Computed values

NbZrCN in P4/mmm, (110) surface, 4.5 Å film by r²SCAN (remark: doubtful: it includes the strain energy of another functional's geometry) -> surface energy σ 1.5 J m-2